Computed values

formula	space group	theory	result
orthorhombic CsKPtP<sub>2</sub>	Cmcm	r2SCAN+rVV10	effective mass of electrons 0.98 mₑ
orthorhombic Sc<sub>4</sub>AuSnO	Cmcm	r2SCAN	plasma energy ħω_p 1.89 eV; square root of the mean-square Fermi velocity 2.04 ×10⁵ m/s; electrical resistivity times electron MFP 33.5 ×10⁻¹⁶ Ω m²; smallest principal plasma frequency 1.19 eV; maximum plasma frequency 2.19 eV; resistivity scaling figure of merit ρλ for the best axis 26.3 ×10⁻¹⁶ Ω m²
cubic HfFe<sub>4</sub>Au	F-43m	r2SCAN	unscreened intraband plasma energy 3.35 eV; position of the lowest plasmon resonance 13.45 eV; plasmonic figure of merit −ε′/ε″ at 633 nm 0.19; total solar absorptance of an opaque surface 38 %; visible transmittance T<sub>vis</sub> at a film thickness of 10 nm 21 %; mean imaginary dielectric constant ε₂ due to interband transitions at wavelengths of 800 to 2500 nm 53
hexagonal UAuSn	P6<sub>3</sub>/mmc	r2SCAN	mean Bader atomic volume of uranium 23.3 Å^3; mean Bader atomic volume of gold 25.6 Å^3; mean Bader atomic volume of tin 24.9 Å^3